DFT results

Within r2SCAN+U+rVV10, Tl₂CaMnCl₆ in R3̄, rhombohedral is found to have a magnetization M of 0.00 Bohr magnetons per atom.